First-principles data

formula & symmetry & functional & real relative permittivity (n² − k²) at 633 nm & imaginary dielectric function ε$_{2}$(633 nm) \\
\hline
Cu$_{3}$Au$_{3}$Zn & #176 & r2SCAN meta-GGA & -16 & 9.7 \\